We ran DFT-r2SCAN on the random-alloy phase of NiZn0.476Sc0.524Sb (space group F-43m) and found that its mean atomic volume is 18.1 Å^3/atom.
When TiOI (space group Pmmn) is calculated with r2SCAN+U+rVV10, the mean atomic volume is 21.6 Å^3/atom.
We ran r2SCAN+rVV10 on the random-alloy phase of Bi1.267Sb0.733Te3 (space group R-3m) and found that its mean atomic volume is 34.2 Å^3/atom.
When cubic perovskite BaMoO3 is calculated with DFT-r2SCAN, the mean atomic volume is 13.3 Å^3/atom.
We ran r2SCAN+rVV10 on a random alloy of Bi1.917Ir0.083Te3 (space group R-3m) and found that its mean atomic volume is 34.6 Å^3/atom.
We ran DFT-r2SCAN on tetragonal SrCuO2 and found that its mean atomic volume is 13.2 Å^3/atom.
When the random-alloy phase of CaIr0.5Pt0.5O3 (space group Cmcm) is calculated with DFT-r2SCAN, the mean atomic volume is 11.4 Å^3/atom.
When the random-alloy phase of Ta1.5Nb1.5Sn (space group Pm-3n) is calculated with DFT-r2SCAN, the mean atomic volume is 18.6 Å^3/atom.
When the random-alloy phase of GeSe0.938Te0.062 (space group Pnma) is calculated with r2SCAN+rVV10, the mean atomic volume is 24.0 Å^3/atom.
When the random-alloy phase of Sr4Ir0.25Rh0.75O6 (space group R-3c) is calculated with DFT-r2SCAN, the mean atomic volume is 14.7 Å^3/atom.
We ran r2SCAN+rVV10 on Ag3InBr8 (space group C2/m) and found that its mean atomic volume is 27.8 Å^3/atom.
We ran DFT-r2SCAN on the random-alloy phase of YMgZn0.762Al0.238 (space group P-62m) and found that its mean atomic volume is 22.9 Å^3/atom.
We ran DFT-r2SCAN on Ta5MnRu4 (space group P4/mmm) and found that its mean atomic volume is 15.4 Å^3/atom.
When the random-alloy phase of CaAu0.5Cu0.5In2 (space group Cmcm) is calculated with DFT-r2SCAN, the mean atomic volume is 22.9 Å^3/atom.
We ran DFT-r2SCAN on a random alloy of Sn0.238Ge0.762O2 (space group P42/mnm) and found that its mean atomic volume is 9.9 Å^3/atom.
When the random-alloy phase of Sn0.25Ir0.75O2 (space group P42/mnm) is calculated with DFT-r2SCAN (remark: Its Ir was calculated without spin, though such an ion may have a moment. In our three tests the state with spin was the lower, so these values may be a wrong state's), the mean atomic volume is 11.0 Å^3/atom.